BaY2Te4 (Pnma), Y vacancy, site 4c at 0.06 0.25 0.39 | HSE06 | (3−/−) transition level above the valence band: 0.62 eV | (3−/−) transition level below the conduction band: 0.79 eV
orthorhombic LaMg5Ir2 (Immm), (011) surface plane, outermost layer a half layer of La, subsurface Mg | r2SCAN | specific surface energy: 1.26 J/m²